* Zn on Hf's site near the interface of amorphous HfO2 on amorphous InGaZn4O7, 1.9 Å into the amorphous HfO2 from interface 2, at a site bonded to 8 O: HSE06 (remark: one site in one model; a metastable level; includes a wider rearrangement of the stack; a charge may be bound only by the small cell; this method missed its lab check) defect level (-1/-2) above E$_V$ of a-InGaZn$_4$O$_7$ 1.18 eV, E$_{CBM}$(a-InGaZn$_4$O$_7$) − ε(-1/-2) 1.29 eV, defect level (-1/-2) above E$_V$ of a-HfO$_2$ 1.14 eV, E$_{CBM}$(a-HfO$_2$) − ε(-1/-2) 4.41 eV
* H at an interstitial site in amorphous Sn-Zn oxide (Sn:Zn = 1:2 at. ratio): HISS (remark: a learned potential made the glass; not checked against measurements; in r2SCAN it would probably ionise first at some sites) standard deviation over sites of the lowest single-hop migration barrier for H moving between metal atoms, charge state -1 0.41 eV
* antiferrodistortive TiSrO$_3$, Cr$_{\mathrm{Ti}}$, charge 0, spin 1, about C1 symmetry, nucleus: Cr with 6 O at 1.80 to 2.01 Å, part of the defect and with the most spin: HSE06 (remark: transition-metal guests' couplings missed their lab check; some of the distortion may be the host's own; the orbital term is left out, and may be large) ⁵³Cr principal hyperfine coupling constant (smallest in magnitude) 2.96 MHz, ⁵³Cr principal hyperfine coupling constant (intermediate in magnitude) 42.6 MHz, largest-magnitude principal HFCC A$_{ii}$(⁵³Cr) 42.6 MHz, core contribution to the hyperfine constant A$_{iso}$(⁵³Cr) 55.3 MHz
* entrance-channel complex of the gas-phase MoO$_2$(CH$_3$O)Cl + CH$_3$OH → MoO$_2$(CH$_3$O)$_2$ + HCl protolysis, spin singlet: ωB97X-D3(BJ) relative entropy at 298 K and 1 bar (vs. separated reactants) -173.5 J/(mol K), Hirshfeld charge of the first reactant fragment -0.20 e
* uncoated TiN(100) substrate, ordered monolayer of the amine C4H11N (R-NH2 → RNH2*, R = butyl), 1-molecule cell, 3.74 molecules/nm²: BEEF-vdW on rev-vdW-DF2 geometries (remark: not checked against measurements) ΔE$_{rxn}$ per molecule (vs uncoated surface + gas, negative if favourable) -0.74 eV, WF of the uncoated surface 3.15 eV
* hydrogen interstitial close to the amorphous ZrO$_2$/amorphous Al$_2$O$_3$ interface, depth of 1.4 Å in amorphous Al$_2$O$_3$ from interface 2, 1 O neighbor(s) in charge state +1, 1 Zr neighbor(s) in charge state -1: r2SCAN (remark: one site in one model; includes a wider rearrangement of the stack; its depth differs with its charge; the same calculation in HSE06 missed its lab check) defect level (+1/-1) above E$_V$ of a-ZrO$_2$ 3.30 eV
* isolated Cu adatom at the A-type step (square microfacet) of Au(111): PBEsol (remark: the same calculation in r2SCAN+rVV10 missed its lab check on barriers) activation energy for adatom hopping on the upper terrace 0.125 eV, diffusion barrier for hopping along the lower step edge 0.622 eV, barrier for adatom descent by rolling over the step edge, from the upper-edge site 0.421 eV, ES barrier for descent by hopping, E$_{saddle}$(step) − E$_{saddle}$(terrace) 0.227 eV, activation energy for step descent via the exchange mechanism, starting at the upper edge 0.213 eV, Schwoebel barrier for exchange at the step edge (descent saddle less terrace saddle) 0.019 eV
* baddeleyite (ZrO$_2$), N$_{\mathrm{O}}$–N$_{\mathrm{O}}$, charge +2, spin 1, on the O site with 3 Zr at a mean 2.09 Å and the O site with 3 Zr at a mean 2.09 Å, about C1 symmetry, nucleus: Zr with 6 O at 2.08 to 2.26 Å and 1 N at 2.29 Å, 3.04 Å from the atom with the most spin: DD-PBE0 on HSE06 geometries (remark: the ground state is unsure) ⁹¹Zr nuclear quadrupole coupling constant (NQCC) -31.6 MHz, spin-up minus spin-down electron count in the atom's Voronoi cell 0.038 electrons
* a shorted capacitor of polar (Pca21) Hf0.5Zr0.5O2 (001) between V-ended VN(111) electrodes, 8 cation planes thick, ordered alloy, rock-salt VN strained to fit the film, abrupt single-domain model, polarization counted from cubic fluorite, polarized from bottom to top, with one O moved from the film's outermost layer into the electrode at the bottom interface, one per 79 Å², neutral cell: spin-polarized r²SCAN+rVV10 on geometries relaxed without spin (remark: the same calculation in r2SCAN+rVV10 missed its lab check; an electrode reconstructed; the defect may be spread over several sites) film-to-electrode O transfer energy ΔE 0.80 eV
* thermal ALD of MoSi2 on Si-terminated hexagonal MoSi2(10-11) from MoCl4, then SiH3N(CH3)2, doses: 10 Pa for 2 s then 100 Pa for 10 s, with 5 s purges: a mean-field microkinetic model on RPBE//rev-vdW-DF2 (worse than guessing on published processes) (remark: this model missed its lab check; some by-products' volatility is assumed; saturation is unsure, as dense layers rebuild the surface; no growth of MoSi2; that may be false, as this functional puts deposition too far uphill) net growth per cycle of molybdenum at a deposition temperature of 400 °C -0.044 atoms/nm², net growth per cycle of silicon at a deposition temperature of 400 °C -0.087 atoms/nm²
* clean p(2×2)-reconstructed Ge(100) surface with asymmetric (buckled) dimers after uptake of 1.6 S atoms/nm², periodic surface cell, 1.28 nm² in area: r²SCAN+rVV10 (remark: a rebuilt layer, which a real surface needn't reach; from a provisional projection) avg. ICOHP (Ge–Ge back bonds, intact), before modification, surface Ge binding 1 added S -4.80 eV, post-modification mean ICOHP of surviving Ge-Ge back bonds at surface Ge bonded to 1 added S -4.74 eV
* 4-atom Zn cluster on the bare NiAl(110) surface, no reaction with the surface: r²SCAN+rVV10 (remark: this method missed its lab check; a larger cell may hold a lower, longer shape) relative energy of the upright or heaped isomer with respect to the flat-lying isomer 0.58 eV
* m-HfO$_2$, v$_{\mathrm{O}}$–Nb$_{\mathrm{Hf}}$, charge -3, spin 1, on the O site with 3 Hf at a mean 2.08 Å, about C1 symmetry, nucleus: Nb with 4 O at 2.10 to 2.24 Å and 1 Hf at 2.78 Å, part of the defect and with the most spin: r²SCAN on HSE06 geometries (remark: transition-metal guests' couplings missed their lab check; the ground state is unsure; much of the isotropic part may be the PAW potential's error; the PAW potential put a test molecule's isotropic part far off; the orbital term is left out, and may be large; in a test radical the isotropic part was over 25% off the all-electron value) isotropic HFCC of niobium-93 -5.26 MHz
* Rh in Fm-3m, free-standing 1.67 nm diameter [110] nanowire, 43 atoms per repeat, 300 K, current along the wire: r2SCAN (remark: not checked against measurements; magnetic here, unlike the bulk, perhaps spuriously; functionals differ widely on its moments) ballistic electrical conductance for a chemical potential shift of -0.2 eV 43.5 G₀, ballistic electrical conductance for a chemical potential shift of -0.1 eV 42.6 G₀, ballistic electrical conductance for a chemical potential shift of +0.1 eV 41.0 G₀, ballistic electrical conductance for a chemical potential shift of +0.2 eV 40.1 G₀
* hydroxylated α-Al2O3(1-102), with 4.1 terminal OH and 4.1 bridging OH per nm², O atom (bonded to C, and to Al of the surface) of intact adsorbed acetylacetone (enol), coverage 0.82 per nm²: PBEsol ΔSCF on r²SCAN+rVV10 geometries (remark: not checked against measurements; at best metastable, as a reacted form is lower) O 1s core-electron binding energy (CEBE) shift referenced to O attached to C in an isolated Hacac molecule -0.08 eV
* GaAs, Li$_{\mathrm{i}}$–Mg$_{\mathrm{Ga}}$, charge 0, C2v symmetry, local vibrational mode: the 2nd highest of 6: r2SCAN harmonic isotope shift for ⁷Li → ⁶Li substitution at the defect Li site 26.5 cm-1, Δω$_{harm}$ (²⁴Mg → ²⁶Mg at the defect Mg) -0.5 cm-1